First-principles data

| compound | symmetry | theory | result |
|---|---|---|---|
| intermetallic Mg13Al16 | I-43m | r2SCAN | imaginary part of the dielectric constant due to interband transitions at 3 eV 7.0; imaginary part of the dielectric constant due to interband transitions at 5 eV 1.3 |
| intermetallic Nb4VW5 | P4/mmm | r2SCAN | imaginary part of the dielectric constant due to interband transitions at 0.5 eV 44; imaginary part of the dielectric constant due to interband transitions at 0.75 eV 29; imaginary part of the dielectric constant due to interband transitions at 1 eV 25; imaginary part of the dielectric constant due to interband transitions at 1.25 eV 25; imaginary part of the dielectric constant due to interband transitions at 1.5 eV 26; imaginary part of the dielectric constant due to interband transitions at 2 eV 20 |
| Mo6GaGe (molybdenum gallium germanide) | Pm-3 | r2SCAN | imaginary part of the dielectric constant due to interband transitions at 3 eV 25; imaginary part of the dielectric constant due to interband transitions at 5 eV 12 |
| MgRhSi2 (magnesium rhodium silicide) | Cmcm | r2SCAN | imaginary part of the dielectric constant due to interband transitions at 3 eV 16; imaginary part of the dielectric constant due to interband transitions at 5 eV 9.5 |
| Ta3InB2 (tantalum indium boride) | P63/mmc | r2SCAN | imaginary part of the dielectric constant due to interband transitions at 0.5 eV 47; imaginary part of the dielectric constant due to interband transitions at 0.75 eV 32; imaginary part of the dielectric constant due to interband transitions at 1 eV 24; imaginary part of the dielectric constant due to interband transitions at 1.25 eV 19; imaginary part of the dielectric constant due to interband transitions at 1.5 eV 24; imaginary part of the dielectric constant due to interband transitions at 2 eV 20 |
| MgPdP (magnesium palladium phosphide) | P21/m | r2SCAN | imaginary part of the dielectric constant due to interband transitions at 3 eV 11; imaginary part of the dielectric constant due to interband transitions at 5 eV 8.4 |
| Y3SbSe2 | Immm | r2SCAN+rVV10 | imaginary part of the dielectric constant due to interband transitions at 3 eV 5.6; imaginary part of the dielectric constant due to interband transitions at 5 eV 7.1 |
| Sc6AlAs2Se3 | C2/m | r2SCAN | imaginary part of the dielectric constant due to interband transitions at 3 eV 8.6; imaginary part of the dielectric constant due to interband transitions at 5 eV 8.5 |